Calculated properties

Q: What does optPBE-vdW give for Cd3Zn2Se4Te (#44)?
A: The E_f is -0.6 eV/atom.

Q: What does DFT-r2SCAN give for Ta2VSi2C5 (#156)?
A: The crystallographic density Dx is 7.340 g/cm3, the mean nearest-neighbour (NN) spacing is 1.956 Å, the lattice constant a is 3.189 Å, the c-axis length is 13.59 Å and the average distance from the V site to its 4 nearest neighbors is 1.955 Å.